DFT results

r2SCAN+rVV10 run on Bi2TeSe2 [#62] finished: ΔH_f = -0.34 eV atom⁻¹ [expt.: Bi2TeSe2 (R-3m): formation enthalpy = -128 kJ/mol]